formula	symmetry	method	remark	result
La2Ni15Cu2	R-3m	DFT-r2SCAN	-	maximum local moment m_max 0.59 μB; saturation magnetization 0.33 T; magnitude of the spin polarization at the Fermi level 69 %; energy gain of the FM state over the most stable alternative spin configuration 26 meV per magnetic atom
Nb₂S₃	P2₁/m	DFT-r2SCAN	the magnetic order is undecided	maximum local moment m_max 0.09 μB; saturation magnetization 0.02 T; magnitude of the spin polarization at the Fermi level 34 %; energy gain of the FM state over the most stable alternative spin configuration 1 meV per magnetic atom
Ti₃Zr₁₂AuPb₁₆O₄₈	P1	DFT-r2SCAN	the magnetic order is undecided	maximum local moment m_max 0.34 μB; saturation magnetization 0.01 T; energy gain of the FM state over the most stable alternative spin configuration 0.0 meV per magnetic atom
Al₅Fe₁₂Dy₂	R3m	DFT-r2SCAN	4f moments left out	maximum local moment m_max 2.77 μB; saturation magnetization 1.24 T; magnitude of the spin polarization at the Fermi level 29 %; energy gain of the FM state over the most stable alternative spin configuration 56 meV per magnetic atom
Mn₈HgY₇Te₈O₄₈	P1	r2SCAN+U	the magnetic order is undecided	maximum local moment m_max 3.35 μB; saturation magnetization 0.01 T; energy gain of the FM state over the most stable alternative spin configuration 0.0 meV per magnetic atom
Ti₅Sb₃	Pnma	DFT-r2SCAN	the magnetic order is undecided	maximum local moment m_max 0.41 μB; saturation magnetization 0.00 T; magnitude of the spin polarization at the Fermi level 0.00 %
Ir₂Co	Immm	DFT-r2SCAN	the magnetic order is undecided	maximum local moment m_max 1.77 μB; saturation magnetization 0.48 T; magnitude of the spin polarization at the Fermi level 1 %; energy gain of the FM state over the most stable alternative spin configuration 0.0 meV per magnetic atom
Ni₁₂Fe₃Nb	Im3̄m	DFT-r2SCAN	-	maximum local moment m_max 3.28 μB; saturation magnetization 1.01 T; magnitude of the spin polarization at the Fermi level 63 %; energy gain of the FM state over the most stable alternative spin configuration 34 meV per magnetic atom
CrCd₇Hg₈Te₈S₈	P1	r2SCAN+rVV10	the magnetic order is undecided	maximum local moment m_max 3.44 μB; saturation magnetization 0.05 T; energy gain of the FM state over the most stable alternative spin configuration 1 meV per magnetic atom
Pd₁₁La₂₈As	Cm	DFT-r2SCAN	the magnetic order is undecided	maximum local moment m_max 0.23 μB; saturation magnetization 0.02 T; magnitude of the spin polarization at the Fermi level 2 %
hexagonal close-packed Lu	-	r2SCAN+rVV10	-	maximum local moment m_max 0.32 μB; saturation magnetization 0.23 T; magnitude of the spin polarization at the Fermi level 7 %; energy gain of the FM state over the most stable alternative spin configuration 11 meV per magnetic atom
Zn₇RhO₁₆	P1̄	DFT-r2SCAN	the magnetic order is undecided	maximum local moment m_max 0.65 μB; saturation magnetization 0.05 T; energy gain of the FM state over the most stable alternative spin configuration 0.0 meV per magnetic atom